r2SCAN+U+rVV10 run on orthorhombic NaMnIn2Cl5 [Cmc21] finished: average on-site plus induced spin moment μs per Mn = 5 μB
r2SCAN+U+rVV10 run on FeH2I5 [P21/m] finished: average on-site plus induced spin moment μs per Fe = 5 μB
r2SCAN+U run on ThV2O6 [C2/m] finished: average on-site plus induced spin moment μs per V = 1 μB
r2SCAN+rVV10 run on monoclinic K2Mn2C12O12·2H2O [P21/c] finished: average on-site plus induced spin moment μs per Mn = 5 μB
DFT (r2SCAN) run on tetragonal RbMnAs [P4/nmm] finished: average on-site plus induced spin moment μs per Mn = 4.66 μB
DFT (r2SCAN) run on PdGeF6 [R-3] finished: average on-site plus induced spin moment μs per Pd = 2 μB
DFT (r2SCAN) run on orthorhombic Rb2PtAuO4 [Amm2] finished: average on-site plus induced spin moment μs per Pt = 1 μB
r2SCAN+U run on CoMnO4 [C2/c] finished: average on-site plus induced spin moment μs per Co = 1 μB, average on-site plus induced spin moment μs per Mn = 3 μB
DFT (r2SCAN) run on NaGd(SO4)2 [P21/m] finished: average on-site plus induced spin moment μs per Gd = 7 μB
DFT (r2SCAN) run on Sr2CoO2Cl2 [I4/mmm] finished: average on-site plus induced spin moment μs per Co = 2.84 μB
DFT (r2SCAN) run on monoclinic NaGdMgWO6 [P21] finished: average on-site plus induced spin moment μs per Gd = 7 μB
r2SCAN+U run on Cu2FeGaO4 [P-3m1] finished: average on-site plus induced spin moment μs per Fe = 5 μB
r2SCAN+U run on orthorhombic MgFeSnO4 [Imma] finished: average on-site plus induced spin moment μs per Fe = 4 μB
r2SCAN+U run on Li5VCl8 [Cmmm] finished: average on-site plus induced spin moment μs per V = 2 μB
r2SCAN+rVV10 run on tetragonal Tl2TcBr5Cl [I4mm] finished: average on-site plus induced spin moment μs per Tc = 3 μB
r2SCAN+rVV10 run on orthorhombic C12H12N4NiO4 [Fddd] finished: average on-site plus induced spin moment μs per Ni = 2 μB